* SnNb7V7SiO32 (P1): r2SCAN+U volumetric mass density 5.40 g/cm³, formation energy with respect to competing phases 76 meV per atom
* orthorhombic Mo2Mn6Si2B3 (Pmmn, no. 59): DFT (r2SCAN) volumetric mass density 6.78 g/cm³, formation energy with respect to competing phases 79 meV per atom, crystal binding energy relative to isolated atoms 4.85 eV/atom, DOS(EF) 0.39 per eV per atom
* orthorhombic CaZnO2 (Pnma, no. 62): DFT (r2SCAN) volumetric mass density 4.80 g/cm³, formation energy with respect to competing phases 34 meV per atom, crystal binding energy relative to isolated atoms 4.69 eV/atom
* monoclinic SbO2F (C2/c, no. 15): r2SCAN+rVV10 volumetric mass density 5.85 g/cm³, formation energy with respect to competing phases 43 meV per atom, crystal binding energy relative to isolated atoms 4.09 eV/atom
* ZnGeP2 (I-4): DFT (r2SCAN) volumetric mass density 4.17 g/cm³, formation energy with respect to competing phases 7 meV per atom, crystal binding energy relative to isolated atoms 3.31 eV/atom; vs experiment: ZnGeP2 (chalcopyrite, I-42d): density 4.17 g/cm³
* orthorhombic Zn3Ti2O7 (Cmc2_1, no. 36): DFT (r2SCAN) volumetric mass density 5.49 g/cm³, formation energy with respect to competing phases 68 meV per atom, crystal binding energy relative to isolated atoms 5.23 eV/atom
* trigonal Ce3(PO4)4 (P3_221, no. 154): DFT (r2SCAN) volumetric mass density 3.62 g/cm³, formation energy with respect to competing phases 38 meV per atom, crystal binding energy relative to isolated atoms 5.98 eV/atom
* rhombohedral MnFe5Si4 (R-3m, no. 166): DFT (r2SCAN) volumetric mass density 7.13 g/cm³, formation energy with respect to competing phases 38 meV per atom, crystal binding energy relative to isolated atoms 4.77 eV/atom, DOS(EF) 0.27 per eV per atom
* tetragonal dititanium oxide (P4_2/mnm, no. 136): DFT (r2SCAN) volumetric mass density 5.06 g/cm³, formation energy with respect to competing phases 59 meV per atom, crystal binding energy relative to isolated atoms 6.00 eV/atom, DOS(EF) 0.57 per eV per atom; vs experiment: Ti2O (hexagonal, P-3m1): density 5 g/cm³ (X-ray density)
* orthorhombic La4AsN3 (Pmmn, no. 59): DFT (r2SCAN) volumetric mass density 5.97 g/cm³, crystal binding energy relative to isolated atoms 5.64 eV/atom
* rhombohedral MgTi4C2N3 (R-3m, no. 166): DFT (r2SCAN) volumetric mass density 4.72 g/cm³, formation energy with respect to competing phases 21 meV per atom, DOS(EF) 0.19 per eV per atom
* tetragonal Ca39RuO40 (P4/m, no. 83): DFT (r2SCAN) volumetric mass density 3.51 g/cm³, formation energy with respect to competing phases 20 meV per atom, crystal binding energy relative to isolated atoms 5.66 eV/atom
* tetragonal LiGaGeO4 (I-4, no. 82): DFT (r2SCAN) volumetric mass density 4.04 g/cm³, crystal binding energy relative to isolated atoms 4.83 eV/atom
* monoclinic ordered Ta1.25Nb0.75C (Pm, no. 6): DFT (r2SCAN) volumetric mass density 12.28 g/cm³, formation energy with respect to competing phases 2 meV per atom, crystal binding energy relative to isolated atoms 8.12 eV/atom, DOS(EF) 0.19 per eV per atom
* Rb8WMo8Sb6TeO48 (C2): DFT (r2SCAN) volumetric mass density 4.85 g/cm³, formation energy with respect to competing phases 20 meV per atom
* triclinic Ni6RhZn3Ga2 (P1, no. 1): DFT (r2SCAN) volumetric mass density 9.28 g/cm³, formation energy with respect to competing phases 44 meV per atom, crystal binding energy relative to isolated atoms 3.93 eV/atom, DOS(EF) 0.41 per eV per atom
* perovskite CaRhO3: DFT (r2SCAN) volumetric mass density 5.63 g/cm³, formation energy with respect to competing phases 25 meV per atom, crystal binding energy relative to isolated atoms 5.10 eV/atom, DOS(EF) 0.35 per eV per atom
* orthorhombic ordered Ga0.5Al0.5Te (Cmc2_1, no. 36), spin polarisation off: r2SCAN+rVV10 volumetric mass density 4.69 g/cm³, crystal binding energy relative to isolated atoms 3.38 eV/atom
* trigonal Hg3Mo8Se16 (P-3m1, no. 164): r2SCAN+rVV10 volumetric mass density 7.25 g/cm³, formation energy with respect to competing phases 23 meV per atom, crystal binding energy relative to isolated atoms 4.11 eV/atom
* ScTaN2 (P63/mmc): DFT (r2SCAN) volumetric mass density 9.84 g/cm³, formation energy with respect to competing phases -77 meV per atom, crystal binding energy relative to isolated atoms 7.23 eV/atom, DOS(EF) 0.01 per eV per atom
* UCo3Be2 (P6/mmm): DFT (r2SCAN) volumetric mass density 10.19 g/cm³, formation energy with respect to competing phases 25 meV per atom, crystal binding energy relative to isolated atoms 4.68 eV/atom, DOS(EF) 0.57 per eV per atom
* BaVReO7 (P21): DFT (r2SCAN) volumetric mass density 4.93 g/cm³, formation energy with respect to competing phases 19 meV per atom, crystal binding energy relative to isolated atoms 5.89 eV/atom
* tetragonal CoPt (P4/nmm, no. 129): DFT (r2SCAN) volumetric mass density 15.98 g/cm³, formation energy with respect to competing phases 69 meV per atom, crystal binding energy relative to isolated atoms 5.27 eV/atom, DOS(EF) 0.84 per eV per atom; vs experiment: CoPt (P4/mmm): density 15.5 g/cm³ (permanent magnet grade)
* orthorhombic zinc titanium nitride (Pna2_1, no. 33): DFT (r2SCAN) volumetric mass density 4.90 g/cm³, crystal binding energy relative to isolated atoms 5.00 eV/atom